Crystal & Symmetry & System & Method & Remark & Result \\
\hline
ZrSiC2 & R3m & - & PET-OMAD-S (machine-learned potential) & - & lowest ω$_{opt}$(Γ) (< 0 if imaginary) 141.6 1/cm \\
Y2Sc2GaN5 & R3m & - & GGA-PBEsol & - & average volume per atom 12 Å^3/atom \\
rhombohedral MgSnN$_{2}$ & R3m & +3% (11$\bar{2}$0) biaxial strain, out-of-plane dimension fixed & PET-MAD-S 1.6 (machine-learned potential) & - & lowest ω$_{opt}$(Γ) (< 0 if imaginary) 138.6 1/cm \\
monoclinic Ba$_{2}$BiTaO$_{6}$ & - & -1% biaxial strain parallel to (100) & GGA-PBEsol & - & average volume per atom 15 Å^3/atom \\
cubic ScPd$_{2}$In & Fm$\bar{3}$m & with the lattice vectors of ScAg$_{2}$In & GGA-PBEsol & - & average DOS within approximately ±0.2 eV of the Fermi level 0.556 states/eV per atom; average Fermi velocity 6.253 10⁵ m/s \\
Sc2InN3 & Immm & +1.2% biaxial strain in the (001) plane & RPBE & - & strain energy 4.147 meV/atom; average in-plane normal stress (+ tensile, − compressive) 4.420 GPa \\
Pb2ScTaO6 & P4/mmm & - & GGA-PBE & doubtful & conduction-band effective mass 0.46 m₀ \\
FeB-type TiSi & Pnma & [001] axis strained by +2%, remaining dimensions unchanged & LDA (VWN) & - & average DOS within approximately ±0.2 eV of the Fermi level 0.341 states/eV per atom \\